crystal; space group; case; functional; remark; Fermi contact term for ⁶⁹Ga [MHz]; Ga-69 dipolar hyperfine constant A_dip (A∥ = A_iso + 2A_dip) [MHz]
zinc-blende GaP; F-43m; Si on P's site, charge 0, spin 1/2, about Cs symmetry, nucleus: Ga with 3 P at 2.34 to 2.36 Å and 1 Si at 2.45 Å, 2.45 Å from the atom with the most spin; PBEsol on HSE06 geometries; "probably depends on the cell's size; sensitive to the k-mesh; the isotropic part lacks core polarization"; 41.8; 21.5
alpha-gallium nitride; -; Mo_Ga defect, charge +1, spin 1, about C3v symmetry, nucleus: Ga with 4 N at 1.93 to 1.98 Å, 3.24 Å from the atom with the most spin, mean of 6 alike; DD-PBE0 on HSE06 geometries; the isotropic part lacks core polarization; 43.0; 2.51
β-gallium oxide; C2/m, monoclinic; (Li_Ga + Ti_Ga) complex, charge +2, spin 3/2, on the Ga site with 4 O at a mean 1.84 Å and the Ga site with 6 O at a mean 2.00 Å, about Cs symmetry, nucleus: Ga with 6 O at 1.93 to 2.05 Å, 2.03 Å from the atom with the most spin, mean of 2 alike; DD-PBE0 on HSE06 geometries; "the ground state is unsure; the isotropic part lacks core polarization"; -20.6; -0.24
IGZO; P2/m, monoclinic; Mn_Ga defect, Ga and Zn ordered in rows, charge -1, spin 5/2, about Cs symmetry, nucleus: Ga with 5 O at 1.84 to 2.22 Å, 3.33 Å from the atom with the most spin, mean of 2 alike; DFT-HSE06; the isotropic part lacks core polarization; 8.83; 0.51
monoclinic ZrO2; P21/c; Ga on Zr's site next to interstitial F, charge -1, spin 1/2, about C1 symmetry, nucleus: Ga with 4 O at 1.90 to 1.97 Å, part of the defect, 3.56 Å from the atom with the most spin; DFT-HSE06; "this charge is never the stable one; the isotropic part lacks core polarization"; -0.72; 0.29
zinc-blende gallium arsenide; F-43m, cubic; (Sn_Ga + V_Ga) complex, charge 0, spin 1, about Cs symmetry, nucleus: Ga with 4 As at 2.44 to 2.47 Å, 2.44 Å from the atom with the most spin; PBEsol on HSE06 geometries; "probably depends on the cell's size; the isotropic part lacks core polarization"; -9.45; 0.85
quartz (silica); P3_221, trigonal; (Ga_Si + Ge_Si) complex, charge 0, spin 1/2, about C1 symmetry, nucleus: Ga with 4 O at 1.75 to 2.01 Å, part of the defect, 2.01 Å from the atom with the most spin; PBEsol on HSE06 geometries; "HSE06, which gave the structure, may spread the hole too far; the isotropic part lacks core polarization"; -60.1; -1.87
magnesium oxide; Fm-3m, cubic; (Ga_Mg + Ti_Mg) complex, charge -1, spin 1, about C2v symmetry, nucleus: Ga with 6 O at 2.18 to 2.43 Å, part of the defect, 2.74 Å from the atom with the most spin; r2SCAN on HSE06 geometries; "the isotropic part lacks core polarization; in a test radical the isotropic part was over 25% off the all-electron value"; -475; 2.37